Simulation summary

Compound, Symmetry, System, Method, Remark, Result
MgLa2MnO6, R-3, "(11-20) surface, 5.5 Å film", PBEsol, doubtful: the result may have an error that comes from the set-up or the analysis, maximum local spin moment 2.328 μ_B
NiPt, #12, "Ag substituting for Ni (next to 4 Ni and 8 Pt), 1 in 16", r²SCAN, -, lattice constant a 5.363 Å; b-axis lattice constant 5.348 Å; lattice constant c 7.917 Å; average bond length at the dopant site (12 nearest neighbors) 2.725 Å; change in average atomic volume 1.659 %
InAl2AsSb2, Imm2, -, r²SCAN, -, average volume per atom 28.9 Å³/atom
MgRhZn, #107, "Cd substituting for Mg, 1 in 9", r²SCAN, -, DOS within ~0.4 eV of EF 0.272 states/eV per atom
RhNiAuIn, F-43m, "neutral Au vacancy, 32-atom cell", PBEsol, -, DOS within ~0.4 eV of EF 0.794 states/eV per atom
Zr2AgS4, #141, "neutral vacancy on the S sublattice, 28-atom cell", r²SCAN, -, DOS within ~0.4 eV of EF 0.416 states/eV per atom
Al8PAs5Sb2, #8, "neutral vacancy on the Sb sublattice (site 1 of 2), 48-atom cell", HSE06, -, calculated max. energy gap near EF 0.207 eV; calculated highest occupied to lowest unoccupied eigenvalue gap 0.207 eV; net spin magnetic moment per cell 1 μ_B; maximum local spin moment 0.135 μ_B
HfTeSe4, #10, -, rVV10, -, average volume per atom 27.5 Å³/atom
Nb8W(1 1 0) slab, #139, 13.8 Å film, r²SCAN+SOC, doubtful: it includes the strain energy of another functional's geometry, specific surface energy 2.24 J m-2
Y3PdAg2, #123, -, PBEsol, -, calculated band gap 0.00 eV
KCuTe, #187, -, HLE16, -, mean high-frequency relative permittivity 4.733; directionally averaged long-wavelength refractive index 2.175
FeAl, Pm-3m, "Hf substituting for Fe, 1 in 16", r²SCAN, doubtful, DOS within ~0.4 eV of EF 0.510 states/eV per atom; near-EF spin polarization -44.80 %; net spin magnetic moment per cell 21.01 μ_B; maximum local spin moment 2.574 μ_B
Bi4Se3S5, #8, -, rMS-RPBEl, doubtful: it includes the strain energy of another functional's geometry, E_form -0.14 eV/atom
SrPt2Cd4, #136, "neutral antisite Sr on the Pt sublattice, 28-atom cell, from the pure elements", PBEsol, -, energy of formation 1.95 eV
2H-niobium diselenide, -, "N substituting for Se, 1 in 16", MS0, "doubtful: the cells may differ in a second way, such as a distortion that only some of them made, so their differences needn't come from the stated change", DOS within ~0.4 eV of EF 0.641 states/eV per atom
ZrCu7Al5, #8, "neutral vacancy on the Cu sublattice (site 2 of 3), 26-atom cell", r²SCAN, -, DOS within ~0.4 eV of EF 0.320 states/eV per atom
monoclinic V6C5, #12, "neutral vacancy on the C sublattice (site 3 of 3), 33-atom cell", vdW-DF-cx, -, DOS within ~0.4 eV of EF 0.550 states/eV per atom
copper aluminium diselenide (CuAlSe2), #160, "(11-20) face, 7.9 Å film", r²SCAN, -, average nearest-neighbour interatomic distance 2.350 Å; vertical distance between the film's topmost and bottommost nuclei 6.946 Å; minimum nearest-neighbour distance 2.291 Å
RuTlOCl4, -, freestanding sheet, PBEsol, -, DOS within ~0.4 eV of EF 0.435 states/eV per atom
Pb3Sn2S3TeSe, #8, -, WC, doubtful: it includes the strain energy of another functional's geometry, E_form -0.54 eV/atom
Sc5Ru4In, #123, -, mBEEF, -, calculated band gap 0.00 eV
pentaniobium trisilicide (Nb5Si3), #69, "Ga substituting for Nb (site 1 of 3), 1 in 20", PBEsol, -, DOS within ~0.4 eV of EF 0.427 states/eV per atom
V2AlN(11-20) slab, #194, 7.1 Å film, AM05, -, calculated band gap 0.00 eV
Mg3Zn3S4Te2, P3m1, "neutral Te vacancy (next to 4 Mg), 36-atom cell", HSE12s, -, calculated max. energy gap near EF 1.100 eV; calculated highest occupied to lowest unoccupied eigenvalue gap 1.100 eV